Simulation summary

DFT-r2SCAN predicts that Ar bound to the Al vacancy in Ni2Al3 (space group P-3m1) (lowest among the symmetry-inequivalent Al sites, Ar coordinated by 5 Al + 2 Ni, host Ni relaxed off ideal positions) (remark: not checked against measurements; includes the vacancy's move to another kind of site) has a binding energy Eb between the vacancy and the Ar interstitial (zero-point vibrations omitted, positive if binding is favourable) of 3.49 eV and an interstitial Ar–vacancy binding energy including zero-point energy (positive = attractive) of 3.50 eV.

r2SCAN+rVV10 on rescaled r2SCAN geometries predicts that Ar trapped at a vacancy of C in WC (space group P-6m2) (Ar next to 6 W and 8 C) (remark: not checked against measurements; the small cell strains the interstitial, raising its energy) has a binding energy Eb between the vacancy and the Ar interstitial (zero-point vibrations omitted, positive if binding is favourable) of 8.00 eV and an energy released when the vacancy captures an interstitial Ar atom (positive if exothermic, with r²SCAN zero-point correction) of 8.00 eV.

r2SCAN+rVV10 on rescaled r2SCAN geometries gives Ar bound to the Al vacancy in CoAl (cobalt aluminide) (space group Pm-3m) (Ar with 8 Co and 6 Al neighbors) (remark: not checked against measurements; run without spin, though r2SCAN would give the crystal moments; the small cell strains the interstitial, raising its energy) a binding energy Eb between the vacancy and the Ar interstitial (zero-point vibrations omitted, positive if binding is favourable) of 7.14 eV and an energy released when the vacancy captures an interstitial Ar atom (positive if exothermic, with r²SCAN zero-point correction) of 7.17 eV.